First-principles data

Meep, on r2SCAN with the gap of HSE06 predicts that mercury beryllium telluride (Hg2BeTe3) (space group Cc, no. 9) (gap: HSE06, wavelength: 225, period: 100, width: 30, height: 150) has a wire-grid extinction ratio at 225 nm of 36.3 dB and a wire-grid transmittance at 225 nm of 37 %.